DFT results

compound, space group, method, unscreened plasma frequency [eV], square root of the mean-square Fermi velocity [×10⁵ m/s], product of resistivity and mean free path [×10⁻¹⁶ Ω m²], smallest principal plasma frequency [eV], largest intraband plasma frequency [eV], ρλ along the most favorable axis [×10⁻¹⁶ Ω m²]
Co3YSi7, R-3c, DFT (r2SCAN), 2.03, 3.49, 47.5, 1.43, 2.27, 38.0
Ag2ZnAl, P4/mmm, DFT (r2SCAN), 7.93, 14.7, 11.6, 7.92, 7.95, 11.6
Pd5YP2, Immm, DFT (r2SCAN), 3.37, 3.78, 17.6, 3.02, 3.68, 16.1
Zn15Ag2Mg2, R-3m, DFT (r2SCAN), 5.64, 8.51, 14.3, 5.54, 5.82, 13.6
CuGe13Si17P, Pm, DFT (r2SCAN), 1.32, 4.00, 128, 0.19, 2.10, 54.7
Ga3AgCa3Si2, P-62m, DFT (r2SCAN), 3.20, 6.79, 33.6, 3.12, 3.35, 28.1
SnAl3Pt4La2, P-4m2, DFT (r2SCAN), 4.36, 5.29, 14.3, 2.75, 4.98, 11.1
In2Au6Y, C2/m, DFT (r2SCAN), 4.81, 7.37, 16.9, 4.44, 5.06, 15.5
SrScAs, P4/nmm, r2SCAN+rVV10, 2.31, 3.27, 33.4, 2.06, 2.43, 27.9
PrCu2Si2, I4/mmm, DFT (r2SCAN), 5.28, 8.67, 15.6, 5.25, 5.33, 14.4
ZrCaSb2, R-3m, r2SCAN+rVV10, 2.62, 6.12, 45.1, 2.14, 2.83, 38.9
Sn2Sc6Sb, P-62m, DFT (r2SCAN), 1.93, 2.08, 29.9, 1.60, 2.46, 19.1